Simulation summary

According to PET-OMATPES scaled to r2SCAN, in a cluster expansion on structures that the potential relaxed and DFT didn't, ScNiAl2 (Cmcm) (pair: Al Ni) has an antisite fraction at 1000 K (MLIP cluster expansion scaled to DFT) of 0.0 % and an ordering energy from an MLIP-based cluster expansion, scaled to DFT of 218 meV per atom.

At the r²SCAN level, the (11-22) face of trigonal CoMnTe2 (P-3m1) shows an E_surf of 0.53 J m⁻².

At the r²SCAN level, orthorhombic MgPtCl4 (Cmmm) shows a volume of 26.5 A^3/atom.

According to the study of a defect (r2SCAN+rVV10, against HSE06's band edges), F replacing O in monoclinic P4O6 (P2_1/m) has a formation energy of the defect with the Fermi level at mid-gap, under growth conditions that favour it of 0.85 eV.

According to r²SCAN, CuBS2 (Pna21) has a volume of 14.1 A^3/atom.

At the r2SCAN+U level, Na2FeAlO4 (C2221) shows a largest atom-resolved magnetic moment of 3.80 μB, a volume magnetization μ0M of 0.00 T and a ferromagnetic stabilization energy relative to the lowest competing magnetic order of -6 meV per magnetic atom.

According to HSE, cubic MgAl2O4 (P2_13) has a calculated minimum direct energy gap of 6.76 eV.

At the r²SCAN level, the (100) face of tetragonal ZnB2O4 (I-4) shows an E_surf of 1.31 J m⁻².

At the r²SCAN level, CsHfON (I212121) shows a net magnetic moment μ of 0.00 μ_B/atom.

According to r²SCAN, Ni3In2Sn (Pmma) has a net magnetic moment μ of 0.00 μ_B/atom.

According to r²SCAN, cubic LaTl7 (Fm-3m) has a modulus of elasticity in shear of 14 GPa and a Young modulus of 38 GPa.

According to r2SCAN+rVV10 with the RPA's correction, a neutral vacant Mo site in bulk Janus 3R-MoSeS has a molybdenum vacancy energy E_vac with the random-phase approximation (RPA) correction of 6.83 eV.

According to r2SCAN+D4, trigonal BiAuTe3Cl (P-3m1) has a density of 7.57 g/cm3, a formation energy ΔEcp relative to the most competing phases of 61 meV per atom and a density of states at the Fermi level of 0.27 per eV per atom.

According to r²SCAN, rhombohedral Pt3Ge (R-3) has a modulus of elasticity in shear of 46 GPa and a Young modulus of 129 GPa.

At the r2SCANh level, monoclinic La12Ta3ReO28 (Pm) shows a volume of 15.0 A^3/atom.

According to r²SCAN, tetragonal Co2Ni2Pt (I4/mmm) has a net magnetic moment μ of 1.14 μ_B/atom.